Computed values

| Compound | Space group | Method | Hole mass (at 19° from c) [m_e] | Hole mass (along b) [m_e] | Hole mass (at 19° from the normal to the bc plane) [m_e] |
|---|---|---|---|---|---|
| CsRb3Zn2Pb2 | #6 | DFT (r2SCAN) | 0.96 | 1.9 | 3.2 |